First-principles data

DFT-PBEsol run on 4H-carborundum, interstitial B, polytype 4H, total charge Q = +3 (remark: from a small supercell, whose images affect the defect strongly) finished: minimum principal value of the onsite force-constant tensor Φ_ii of the boron atom = 11.3 eV/Å², on-site IFC of B (intermediate axis) = 11.3 eV/Å², largest eigenvalue of the on-site force-constant matrix of B = 12.1 eV/Å²
DFT-r2SCAN run on bixbyite diindium trioxide, interstitial B, net charge +3 e finished: minimum principal value of the onsite force-constant tensor Φ_ii of the boron atom = 23.5 eV/Å², on-site IFC of B (intermediate axis) = 29.6 eV/Å², largest eigenvalue of the on-site force-constant matrix of B = 32.3 eV/Å²
DFT-HSE06 run on diamond (carbon), interstitial B, charge state q = 0, spin S = 1/2 (remark: from a small supercell, whose images affect the defect strongly) finished: minimum principal value of the onsite force-constant tensor Φ_ii of the boron atom = 29.9 eV/Å², on-site IFC of B (intermediate axis) = 36.9 eV/Å², largest eigenvalue of the on-site force-constant matrix of B = 43.5 eV/Å²
DFT-r2SCAN run on alpha-Ga2O3 (R-3c), B on Ga's site, neutral, B relaxed off the site finished: minimum principal value of the onsite force-constant tensor Φ_ii of the boron atom = 15.1 eV/Å², on-site IFC of B (intermediate axis) = 39.5 eV/Å², largest eigenvalue of the on-site force-constant matrix of B = 39.5 eV/Å²